low-cristobalite SiO₂(101) (single-silanol coverage: 4.9 nm⁻²), band of the skeletal bend at C bonded to three C and N (mixed with the skeletal bend at Mo bonded to three N and O; rock of CH3 bonded to C; the 3rd highest in wavenumber of 3 such; 4 modes per cell) at the reacting site after the step O-H* + Mo(NtBu)2(NMe2)2 → O-Mo(NtBu)2(NMe2)* + HNMe2, cell area 1.6 nm² by GGA-PBEsol (remark: not checked against measurements; the product may have lower forms; less sure, as it couples to atoms that were held) => IR intensity per cell from the dynamic dipole normal to the surface 5.9 km/mol
Si(111), with one H on each top Si atom, band of the antisymmetric Hf-Cl stretch of Cl bonded to Hf (2 modes per cell) at the reacting site after the step Si-H* + HfCl4 → Si-HfCl3* + HCl, 1.2 nm² cell by GGA-PBEsol (remark: not checked against measurements; the product may have lower forms) => IR intensity per cell from the dynamic dipole normal to the surface 0.0 km/mol